First-principles data

r²SCAN run on tetragonal intermetallic Ti4NiIr in P4/mmm, no. 123 finished: Ir NQCC (absolute value) = 158 MHz, highest pure quadrupole resonance frequency of iridium = 79.2 MHz
r²SCAN run on La4Ir2Ge in I-42d finished: Ir NQCC (absolute value) = 615 MHz, highest pure quadrupole resonance frequency of iridium = 310 MHz
r²SCAN+rVV10 run on Ba2RuIrGe2 in P-4m2 finished: Ru NQCC (absolute value) = 36.8 MHz, highest pure quadrupole resonance frequency of ruthenium = 11.0 MHz, main component Vzz of the EFG tensor at Ir = 16.3 ×10²¹ V/m², (Vxx − Vyy)/Vzz at the Ir site = 0.00, Ir NQCC (absolute value) = 321 MHz, highest pure quadrupole resonance frequency of iridium = 161 MHz
r²SCAN run on tetragonal calcium iridium silicide CaIrSi in P4/nmm, no. 129 finished: Ir NQCC (absolute value) = 140 MHz, highest pure quadrupole resonance frequency of iridium = 70.2 MHz
r²SCAN run on rhombohedral intermetallic Ti2AuAl3 in R-3m, no. 166 finished: Au NQCC (absolute value) = 92.9 MHz, highest pure quadrupole resonance frequency of gold = 46.5 MHz
r²SCAN run on Ta2Nb3Au in P4/mmm finished: Au NQCC (absolute value) = 180 MHz, highest pure quadrupole resonance frequency of gold = 90.2 MHz
r²SCAN run on tetragonal intermetallic MgAuGa5 in P4/mmm, no. 123 finished: Au NQCC (absolute value) = 86.3 MHz, highest pure quadrupole resonance frequency of gold = 43.2 MHz
r²SCAN run on Hf4IrSi in P4/mcc finished: Ir NQCC (absolute value) = 575 MHz, highest pure quadrupole resonance frequency of iridium = 287 MHz
r²SCAN run on La2Ir2In in C2/c finished: Ir NQCC (absolute value) = 552 MHz, highest pure quadrupole resonance frequency of iridium = 297 MHz
r²SCAN run on orthorhombic intermetallic Sr2Ir2In in Immm, no. 71 finished: Ir NQCC (absolute value) = 282 MHz, highest pure quadrupole resonance frequency of iridium = 151 MHz
r²SCAN+rVV10 run on monoclinic rubidium gold zirconium telluride RbAuZrTe3 in P21/m, no. 11 finished: Au NQCC (absolute value) = 66.5 MHz, highest pure quadrupole resonance frequency of gold = 34.7 MHz
r²SCAN run on hexagonal intermetallic Sr2Au3Ga6 in P-62m, no. 189 finished: Au NQCC (absolute value) = 144 MHz, highest pure quadrupole resonance frequency of gold = 75.2 MHz
r²SCAN run on orthorhombic intermetallic SrIrIn in Pnma, no. 62 finished: Ir NQCC (absolute value) = 214 MHz, highest pure quadrupole resonance frequency of iridium = 121 MHz
r²SCAN run on MnCu6Au2 in C2/m finished: Au NQCC (absolute value) = 74.4 MHz, highest pure quadrupole resonance frequency of gold = 40.5 MHz
r²SCAN+rVV10 run on orthorhombic sodium strontium mercury antimonide Na2SrHgSb2 in Pmc21, no. 26 finished: Hg NQCC (absolute value) = 120 MHz, highest pure quadrupole resonance frequency of mercury = 68.9 MHz
r²SCAN run on tetragonal intermetallic Ba2Pt4AuIn3 in P-4m2, no. 115 finished: Au NQCC (absolute value) = 62.0 MHz, highest pure quadrupole resonance frequency of gold = 31.0 MHz
r²SCAN run on monoclinic Sr2Ir(OH)8 in P21/c, no. 14 finished: Ir NQCC (absolute value) = 674 MHz, highest pure quadrupole resonance frequency of iridium = 368 MHz
r²SCAN run on hexagonal calcium gold gallium germanide Ca3AuGa3Ge2 in P-62m, no. 189 finished: Au NQCC (absolute value) = 33.0 MHz, highest pure quadrupole resonance frequency of gold = 16.5 MHz
r²SCAN run on orthorhombic lanthanum nickel iridium germanide La2NiIrGe4 in Amm2, no. 38 finished: Ir NQCC (absolute value) = 90.2 MHz, highest pure quadrupole resonance frequency of iridium = 50.0 MHz
r²SCAN run on tetragonal intermetallic TaAuZn2 in P4mm, no. 99 finished: Au NQCC (absolute value) = 80.4 MHz, highest pure quadrupole resonance frequency of gold = 40.2 MHz
r²SCAN run on monoclinic lithium gallium osmium oxide Li4GaOsO6 in C2, no. 5 finished: Os NQCC (absolute value) = 79.8 MHz, highest pure quadrupole resonance frequency of osmium = 43.3 MHz
r²SCAN run on orthorhombic intermetallic Ti2Ni5Ir in Pbam, no. 55 finished: Ir NQCC (absolute value) = 309 MHz, highest pure quadrupole resonance frequency of iridium = 157 MHz
r²SCAN run on orthorhombic calcium gold silicide CaAuSi in Pnma, no. 62 finished: Au NQCC (absolute value) = 240 MHz, highest pure quadrupole resonance frequency of gold = 121 MHz
r²SCAN run on tetragonal intermetallic CaLa2YIr in P4/mmm, no. 123 finished: Ir NQCC (absolute value) = 512 MHz, highest pure quadrupole resonance frequency of iridium = 256 MHz
r²SCAN run on orthorhombic europium iridium boride EuIr2B2 in Fddd, no. 70 finished: Ir NQCC (absolute value) = 591 MHz, highest pure quadrupole resonance frequency of iridium = 297 MHz
r²SCAN run on tetragonal hafnium gold germanide HfAuGe2 in P4/nmm, no. 129 finished: Au NQCC (absolute value) = 92.4 MHz, highest pure quadrupole resonance frequency of gold = 46.2 MHz
r²SCAN run on orthorhombic intermetallic TiRhPdAu in Pmmm, no. 47 finished: Au NQCC (absolute value) = 122 MHz, highest pure quadrupole resonance frequency of gold = 69.0 MHz
r²SCAN+rVV10 run on monoclinic La3AsN in C2/m, no. 12 finished: N NQCC (absolute value) = 0.713 MHz, highest pure quadrupole resonance frequency of nitrogen = 0.670 MHz
r²SCAN run on triclinic CsHgAsO4 in P-1, no. 2 finished: Hg NQCC (absolute value) = 420 MHz, highest pure quadrupole resonance frequency of mercury = 218 MHz
r²SCAN run on tetragonal intermetallic Ba2Ag4AuZn3 in P-4m2, no. 115 finished: Au NQCC (absolute value) = 160 MHz, highest pure quadrupole resonance frequency of gold = 80.1 MHz
r²SCAN+rVV10 run on rhombohedral potassium mercury iodide K3HgI3 in R-3, no. 148 finished: Hg NQCC (absolute value) = 19.7 MHz, highest pure quadrupole resonance frequency of mercury = 9.83 MHz
r²SCAN run on trigonal intermetallic SrAu2Ga2Sn in P-3m1, no. 164 finished: Au NQCC (absolute value) = 200 MHz, highest pure quadrupole resonance frequency of gold = 100 MHz